crystal & functional & remark & reaction threshold energy from thermochemistry at 0 K [eV] \\
\hline
the gas-phase dissociative ionization e⁻ + CrO2Cl2 → CrOCl2⁺ + O + 2 e⁻ & B2GP-PLYP-D3(BJ)//ωB97X-D3(BJ) & not checked against measurements; the double hybrid and the other functionals disagree; spin-contaminated & 16.76 \\
gas-phase ion-pair formation e⁻ + SnMe2(iPr) → SnMe2⁻ + iPr⁺ + e⁻ & r2SCAN-D4//ωB97X-D3(BJ) & not checked against measurements & 7.79 \\
the gas-phase dissociative electron attachment e⁻ + InCl3(PH3) → InCl3⁻ + PH3 & CCSD(T)//ωB97X-D3(BJ) & not checked against measurements & -1.72 \\
gas-phase dissociative electron attachment e⁻ + GaMe3(C2H4) → GaMe2(C2H4) + CH3⁻ & PBE0-D3(BJ)//ωB97X-D3(BJ) & not checked against measurements & 2.59 \\
gas-phase ion-pair formation e⁻ + Nb(NtBu)Br2 → NbBr2⁻ + NtBu⁺ (rearranged) + e⁻ & r2SCAN-D4//ωB97X-D3(BJ) & not checked against measurements; a ground state's spin is unsure & 9.56 \\
gas-phase dissociative electron attachment e⁻ + Ru(allyl)Br(CO)3 → RuBr(CO)3⁻ + allyl & PBE0-D3(BJ)//ωB97X-D3(BJ) & not checked against measurements & -0.33 \\
Si(NH$_2$)$_3$⁺ + NH$_2$ + 2e⁻ channel in electron ionization of gas-phase Si(NH$_2$)$_4$ & ωB97M-V//ωB97X-D3(BJ) & not checked against measurements & 10.15 \\
gas-phase dissociative electron attachment e⁻ + Si(NMe2)3(OEt) → Si(NMe2)2(OEt) + NMe2⁻ & ωB97M-V//ωB97X-D3(BJ) & not checked against measurements & 3.92 \\